Calculated properties

- SrTlF5 (space group C2/c): DFT (r2SCAN) phonon free energy at 50 K 42 meV/atom, phonon free energy at 100 K 39 meV/atom, phonon free energy at 200 K 25 meV/atom, phonon free energy at 298 K 1 meV/atom, phonon free energy at 600 K -114 meV/atom, phonon free energy at 1000 K -325 meV/atom
- Au2SrP4 (space group Fddd): DFT (r2SCAN) phonon free energy at 50 K 37 meV/atom, phonon free energy at 100 K 32 meV/atom, phonon free energy at 200 K 10 meV/atom, phonon free energy at 298 K -21 meV/atom, phonon free energy at 600 K -158 meV/atom, phonon free energy at 1000 K -397 meV/atom
- C8H8Cl2CoN4 (space group I4122): r2SCAN+rVV10 phonon free energy at 50 K 192 meV/atom, phonon free energy at 100 K 190 meV/atom, phonon free energy at 200 K 184 meV/atom, phonon free energy at 298 K 173 meV/atom, phonon free energy at 600 K 120 meV/atom, phonon free energy at 1000 K 10 meV/atom
- V4Mn2Ba3O14F2 (space group C2/m): r2SCAN+U phonon free energy at 50 K 65 meV/atom, phonon free energy at 100 K 62 meV/atom, phonon free energy at 200 K 50 meV/atom, phonon free energy at 298 K 30 meV/atom, phonon free energy at 600 K -67 meV/atom, phonon free energy at 1000 K -252 meV/atom
- bismuth selenobromide (space group Pnma): r2SCAN+rVV10 phonon free energy at 50 K 17 meV/atom, phonon free energy at 100 K 9 meV/atom, phonon free energy at 200 K -22 meV/atom, phonon free energy at 298 K -65 meV/atom, phonon free energy at 600 K -241 meV/atom, phonon free energy at 1000 K -534 meV/atom
- SrAu2Ga2 (space group P4/nmm): DFT (r2SCAN) phonon free energy at 50 K 18 meV/atom, phonon free energy at 100 K 10 meV/atom, phonon free energy at 200 K -20 meV/atom, phonon free energy at 298 K -61 meV/atom, phonon free energy at 600 K -234 meV/atom, phonon free energy at 1000 K -522 meV/atom
- V3SrO7 (space group Pnma): r2SCAN+U phonon free energy at 50 K 73 meV/atom, phonon free energy at 100 K 71 meV/atom, phonon free energy at 200 K 62 meV/atom, phonon free energy at 298 K 46 meV/atom, phonon free energy at 600 K -39 meV/atom, phonon free energy at 1000 K -205 meV/atom
- hexagonal C40 titanium disilicide: DFT (r2SCAN) phonon free energy at 50 K 51 meV/atom, phonon free energy at 100 K 50 meV/atom, phonon free energy at 200 K 42 meV/atom, phonon free energy at 298 K 25 meV/atom, phonon free energy at 600 K -68 meV/atom, phonon free energy at 1000 K -248 meV/atom
- Mn2ThGe2 (space group I4/mmm): DFT (r2SCAN) phonon free energy at 50 K 30 meV/atom, phonon free energy at 100 K 26 meV/atom, phonon free energy at 200 K 6 meV/atom, phonon free energy at 298 K -24 meV/atom, phonon free energy at 600 K -160 meV/atom, phonon free energy at 1000 K -400 meV/atom
- Dy2OS2 (space group P21/c): DFT (r2SCAN) phonon free energy at 50 K 42 meV/atom, phonon free energy at 100 K 39 meV/atom, phonon free energy at 200 K 24 meV/atom, phonon free energy at 298 K -1 meV/atom, phonon free energy at 600 K -119 meV/atom, phonon free energy at 1000 K -333 meV/atom
- HfGeS4 (space group Cmc21): r2SCAN+rVV10 phonon free energy at 50 K 42 meV/atom, phonon free energy at 100 K 39 meV/atom, phonon free energy at 200 K 24 meV/atom, phonon free energy at 298 K 0.0 meV/atom, phonon free energy at 600 K -116 meV/atom, phonon free energy at 1000 K -328 meV/atom
- Zr5Ge4 (space group P41212): DFT (r2SCAN) phonon free energy at 50 K 32 meV/atom, phonon free energy at 100 K 29 meV/atom, phonon free energy at 200 K 12 meV/atom, phonon free energy at 298 K -16 meV/atom, phonon free energy at 600 K -144 meV/atom, phonon free energy at 1000 K -374 meV/atom